Computed values

Within DFT-LDA, orthorhombic GeWO5 in Amm2, no. 38 (remark: doubtful) is found to have a density of states within about 0.4 eV of the Fermi level of 0.108 states/eV per atom.
Ge2Sc2S2Te3 in Cm was studied in PET-OMat-S (machine-learned potential), where its lowest optical phonon at the zone centre (negative if imaginary) equals -119.5 cm⁻¹.